Simulation summary

| Crystal | Symmetry | Case | Theory | Calculated band gap E_g [eV] |
|---|---|---|---|---|
| AlGaIn₂S₆ | R3, #146 | - | PBE0@PBE | 2.24 |
| AgCu₃Ni₂Sn₂ | Pm, #6 | +1% biaxial strain in the (001) plane | GGA-PBE | 0.00 |